Formula, Space group, System, Theory, Remark, Result
ThTlInF6, P-6, -1.5% biaxial strain in the (0001) plane, hybrid DFT (HSE06), -, lowest optical phonon frequency at Γ (imaginary shown as negative) 12.81 cm⁻¹
HfZrMoCo, P4mm, using the HfZrMoRh cell parameters, vdW-DF2, -, computed band gap 0.00 eV
Ba₃Cu₂AgO₆, C2/m, -, r2SCAN+rVV10, -, electronic DOS in a window of about ±0.4 eV centered on the Fermi energy 0.178 states/eV per atom; enthalpy of mixing ΔH_mix from the P4/mmm end members BaCuO₂ and BaAgO₂ -13.16 meV per atom
GaAl₅PAs₅, P3m1, -, DFT (r2SCAN), -, computed band gap 1.75 eV
MgRh₅, R32, "+2.4% (0001) biaxial strain, out-of-plane dimension fixed", DFT (PBEsol), -, electronic DOS in a window of about ±0.2 eV centered on the Fermi energy 1.513 states/eV per atom; elastic strain energy 24.36 meV per atom; mean in-plane stress (negative in compression) 10.83 GPa
CuAl3P2Se2, P-4m2, +1% biaxial strain in the (001) plane, DFT (r2SCAN), -, strain component in the direction normal to (001) -1.115 %
WMo3S6Te2, P3m1, -, r2SCAN+rVV10, -, computed band gap 0.42 eV
rock-salt HfC, Fm-3m, +2% biaxial strain in the (111) plane, hybrid DFT (HSE06), without LO-TO splitting, highest-frequency Γ mode without LO–TO splitting 399 cm⁻¹
Ba₂SrS₃, P-3m1, -, GW (G0W0 from PBE), -, computed band gap 3.63 eV
RuSi, F-43m, -, RPA@r2SCAN, -, energy relative to the CsCl-type phase 1059 meV per atom
W₃VSi₂C₆, P3m1, at 10 GPa, hybrid DFT (HSE06), -, cell volume per atom 11.2 Å³ per atom
ordered WNi₃Mg₁.₅Zn₀.₅, I4mm, -, MACE-MPA-0 (machine-learned potential), -, bulk modulus B 117 GPa